compound, case, theory, remark, result
gaseous Ni(CO)3(py), name: tricarbonyl(pyridine)nickel, G0W0@ωB97X-D3(BJ)//ωB97X-D3(BJ), not checked against measurements, "negative of the energy of occupied level 13 relative to vacuum, counted from the highest, degenerate levels grouped 15.7 eV; negative of the energy of occupied level 14 relative to vacuum, counted from the highest, degenerate levels grouped 16.8 eV; negative of the energy of occupied level 15 relative to vacuum, counted from the highest, degenerate levels grouped 16.8 eV; negative of the energy of occupied level 16 relative to vacuum, counted from the highest, degenerate levels grouped 18.3 eV; negative of the energy of occupied level 17 relative to vacuum, counted from the highest, degenerate levels grouped 18.4 eV; negative of the energy of occupied level 18 relative to vacuum, counted from the highest, degenerate levels grouped 18.6 eV"
gaseous Ge(CF3), name: (trifluoromethyl)germanium, G0W0@ωB97X-D3(BJ)//ωB97X-D3(BJ), not checked against measurements, "negative of the energy of occupied level 13 relative to vacuum, counted from the highest, degenerate levels grouped 23.1 eV; negative of the energy of occupied level 14 relative to vacuum, counted from the highest, degenerate levels grouped 37.8 eV; negative of the energy of occupied level 15 relative to vacuum, counted from the highest, degenerate levels grouped 40.2 eV"